First-principles data

ωB97M(2)//PBE0-D3(BJ) gives the gas-phase reaction SbMeCl2 → SbCl2 + Me a bond dissociation enthalpy at 298 K of 254.2 kJ mol⁻¹.

PBEsol gives antipolar orthorhombic (Pbca) HfO2 with Ca on 3.12% of the cation sites and compensating vacancies on 1.56% of the O sites (clamped to the polar phase's (001) plane at -3% biaxial strain, in its own lowest orientation, one quasi-random Hf31CaO63 cell) (remark: not checked against measurements) a shortest pseudocubic lattice parameter of 4.870 Å, an intermediate axis length of the pseudocubic unit cell of 5.075 Å and a longest pseudocubic axis of 5.273 Å.

HSE06 on r2SCAN+rVV10 geometries predicts that monolayer GeSe in the SnS structure (biaxial strain of -2%, optimized from a polar starting geometry) (remark: not checked against measurements) has a valence band maximum relative to the vacuum above (at 0.80 of the way from Γ to X) of -4.785 eV and an energy of the conduction band bottom at 0.80 of the Γ-to-Y line with the top-side vacuum level set to zero of -3.294 eV.

r2SCAN+rVV10 predicts that a surface Ge atom (bonded to 2 H and 2 Ge; 0.1 Å above the adsorbate-free surface's top heavy atom) beside intact adsorbed O3 on H-terminated Si0.5Ge0.5(100)-(2×1) (one H per dimer atom) (surface coverage 0.82 nm⁻²) (remark: one random arrangement of the alloy; at best metastable, as a reacted form is lower; a bond of the surface opens) has a Ge-H bond length (min) of 1.53 Å, a length of the longest germanium–hydrogen bond of 1.54 Å, a shortest Ge–Ge bond of 2.42 Å and a d_max(Ge–Ge) of 2.43 Å.

rev-vdW-DF2 gives Ru(C6H6)(ads) → Ru(ads) + C6H6(ads) on Ru(10-15) (remark: this method missed its lab check) an activation energy from the adsorbed reactant of 0.81 eV.

r2SCAN+rVV10 predicts that GaN (wurtzite), B content 12.5% of cation sites (0 GPa, Ga42B6N48 quasirandom supercell, single configuration) (remark: not checked against measurements; functionals disagree widely) has an electromechanical coupling coefficient k_t² of 0.2 %.

LC-ωPBE-D3(BJ)/SMD//B3LYP-D4 gives Si–O bond cleavage in Si(OH)F2-OSiH3 (a cluster model of SiO2) by NH2O⁻ in aqueous solution (3 additional explicit H₂O, etchant at 1 mol L⁻¹, associative reaction path) (remark: this method missed its lab check; the change with temperature is unreliable) a log10 k (Eyring, per bond, k in s⁻¹, 80 °C, 1 M etchant) of 2.4.

r2SCAN+rVV10 predicts that ZrO2:Ti (Pca2₁, Ti on 18.8% of cation sites) (σ = 0, Zr26Ti6O64 SQS (one configuration), monodomain, direction 1 = longest axis, direction 3 = +P defined from the fluorite structure) (remark: not checked against measurements; functionals disagree widely) has a piezoelectric tensor component e33 of -3.53 C/m².

r2SCAN gives an In atom (neighbours O at 2.00, 2.05 and 2.15 Å; nearest metal Zn at 3.01 Å; 1.62 Å from the defect) with the most spin in its sphere at an O vacancy (charge +1; the missing O was bonded to 1 In and 3 Zn; nearest metals In at 1.6 Å, Zn at 1.9 Å, Zn at 2.3 Å, Zn at 2.4 Å and Ga at 3.6 Å) in melt-quenched amorphous InGaZnO4 (quench rate 270 K/ps) (remark: not checked against measurements; a learned potential made the glass; this method's Ga and In couplings were 30 to 70% too small in two measured radicals; the isotropic part lacks core polarization; this form is never the stable one in HSE06) an isotropic hyperfine constant A_iso of ¹¹⁵In of 2092 MHz, a ¹¹⁵In hyperfine interaction along the principal axis of weakest coupling of 2008 MHz, a ¹¹⁵In HFCC (intermediate-magnitude principal component) of 2010 MHz and a principal value of A(¹¹⁵In) with the largest magnitude of 2257 MHz.

LAK on r2SCAN geometries gives an O atom (bonded to 2 In, 1 Ga and 1 Zn; 3.24 Å from the defect) at an O vacancy holding two H (charge +2; as one H on metal and a hydroxyl; the missing O was bonded to 1 In and 2 Ga; nearest metals Ga at 2.0 Å, In at 2.0 Å, Ga at 2.5 Å, Zn at 3.5 Å and Ga at 3.5 Å) in amorphous In-Ga-Zn oxide (In:Ga:Zn = 2:3:1) (remark: such values missed their lab check; a learned potential made the glass; the sign means little, as η is near 1) a C_Q(¹⁷O) of 3.81 MHz.

r2SCAN+rVV10 gives a pseudomorphic Pd overlayer on Nb(100) (overlayer coverage Θ = 1 monolayer) an E_vac − EF of 4.51 eV, a nearest-neighbour distance between first-layer atoms and substrate Nb atoms of 2.73 Å, a Bader atomic charge averaged over the first layer of -0.77 e, a magnitude of the topmost atomic layer's Hirshfeld magnetic moment per atom (spin only) of 0.00 Bohr magnetons and a top-layer εd relative to EF of -2.80 eV.

HSE06 on r2SCAN+rVV10 geometries predicts that layered hexagonal phase of GaN with a boron cation fraction of 8.33%, constrained to stay flat (εxx = εyy = +1% referred to the wurtzite phase's (0001) plane, one SQS realization, Ga44B4N48) (remark: this method missed its lab check) has a theoretical band gap (counting any defect levels) of 3.4 eV.